Compound  Case  Functional  Shortest Na-S distance [Å]
one Na atom on free-standing monolayer 1H-MoS2 with two neighbouring S vacancies in the upper face  where it lands from above  r²SCAN+rVV10  3.02